Computed values

DFT-r2SCAN predicts that NaMgP (P4/nmm) has a calculated bandgap of 2.33 eV.
PBE0 gives CsRb₂MgCl₅ (Immm, No. 71) a calculated bandgap of 6.73 eV.
mBJ predicts that AgAuS (P2₁/m, No. 11) has a calculated bandgap of 1.49 eV.
DSH predicts that KRhSSe (R3m, No. 160) has a calculated bandgap of 2.37 eV.
DFT-PBEsol predicts that Mg2SSe (I-42d) (-1% biaxial strain in the (001) plane) has a calculated bandgap of 2.89 eV.
DFT-HSE06 predicts that RbKBr₂ (Fm3̄m, No. 225) has a calculated bandgap of 5.11 eV.
DFT-HSE06 predicts that Mg2Cd3S2Te3 (Imm2) has a calculated bandgap of 1.71 eV.
evGW0@r²SCAN gives MoCl3 (R-3c) (remark: not the ground state; doubtful: differences from other cells or methods may come from unequal k-meshes, smearings or other settings) a calculated bandgap of 2.76 eV.
optB86b-vdW gives SrLuCo4Ge4 (Cmmm) a calculated bandgap of 0.00 eV.
vdW-DF-C09 gives BI₃ (P6₃/m, No. 176) a calculated bandgap of 2.42 eV.
DFT-r2SCAN gives MgCd₄Se₂Te₃ (R3m, No. 160) (at p = 6 GPa) a calculated bandgap of 0.99 eV.
DFT-HSE06 predicts that Pb₂Sn₂S₃Se (R3̄m, No. 166) ([0001] axis strained by -4.5%, remaining dimensions unchanged) has a calculated bandgap of 0.00 eV.